- BaAuZn2Ga (I4mm, no. 107): GGA-PBEsol elastic stiffness constant C33 84.03 GPa, elastic stiffness constant C44 24.81 GPa, direction-averaged Drude plasma frequency 4.281 eV, intraband plasma energy for polarisation parallel to the basal plane 4.245 eV, intraband plasma frequency ωp (E ∥ c) 4.352 eV, (ρλ)_avg over directions 16.94 10⁻¹⁶ Ω m²
- MgTi2C (P63/mmc, no. 194): GGA-PBEsol electrical resistivity at 300 K 25.7 micro-ohm cm
- Ir2FeNi (I-4m2, no. 119): PET-OMat-S (machine-learned potential) V/N 13.0 Å³/atom
- MgHgO2 (R-3m, no. 166): SG4 V/N 13.3 Å³/atom